Simulation summary

SbTe [Fm-3m], same cell size and shape as AsTe
functional: HSE06
N(E) within ~0.2 eV of EF: 0.437 states/eV per atom
mean Fermi speed: 17.18 10⁵ m/s

yttrium rhenium platinum silicide (Y2RePt3Si4) [P-4m2]
functional: HSE06
N(E) within ~0.2 eV of EF: 0.267 states/eV per atom

lanthanum copper antimonide (LaCu3Sb2) [P-3m1]
functional: LDA
N(E) within ~0.2 eV of EF: 0.126 states/eV per atom

hafnium indium phosphide (Hf3InP) [Cmcm], +2.4% [010] uniaxial strain, lateral dimensions fixed
functional: HISS
N(E) within ~0.2 eV of EF: 0.517 states/eV per atom

manganese boride (Mn3B4) [Immm], at a pressure of 16 GPa
functional: v2-sregTM
N(E) within ~0.2 eV of EF: 0.473 states/eV per atom
spin polarisation near the Fermi level: 15.48 %
max. atomic spin moment ms: 2.001 μB
experimental value: Mn3B4 (Immm) at ambient pressure: ordered moment = 2.92 μB (powder, for Mn, Mn at 2(c) site, neutron diffraction)

iridium silicide (Ir3Si) [I4/mcm]
functional: MS1
N(E) within ~0.2 eV of EF: 0.505 states/eV per atom

CoNi3Sn2 intermetallic [P-3m1], biaxial ε∥ = -1.2%, (0001) plane
functional: HSE06
N(E) within ~0.2 eV of EF: 0.432 states/eV per atom
strain energy: 5.034 meV per atom
mean in-plane stress (negative in compression): -5.192 GPa

HfPd4Sn3 [R-3m], on the lattice of HfPd4Al3
functional: WC
N(E) within ~0.2 eV of EF: 0.387 states/eV per atom

MnCr intermetallic [P4/nmm]
functional: r²SCAN
N(E) within ~0.2 eV of EF: 1.131 states/eV per atom
mean Fermi speed: 2.746 10⁵ m/s

ordered Al0.5Ga0.5 [R-3m], (0001) biaxial strain, ε∥ = -1.5%, ε⊥ = 0
functional: PBEsol
N(E) within ~0.2 eV of EF: 0.392 states/eV per atom
mean Fermi speed: 14.14 10⁵ m/s
strain energy: 3.962 meV per atom
mean in-plane stress (negative in compression): -2.648 GPa

Ti2Se3Te [P3m1], on the lattice of Mo2Se3Te
functional: r2SCAN+rVV10
N(E) within ~0.2 eV of EF: 0.490 states/eV per atom

RhAuCu4 intermetallic [Pmmm], biaxial ε∥ = +3%, (001) plane
functional: r²SCAN
N(E) within ~0.2 eV of EF: 0.687 states/eV per atom
mean in-plane stress (negative in compression): 4.269 GPa